r2SCAN run on RbTh2(AsO4)3 (C2/c) finished: calculated band gap = 4.99 eV
HSE06 run on RbPt2IrSe6 (C2/m) finished: calculated band gap = 1.77 eV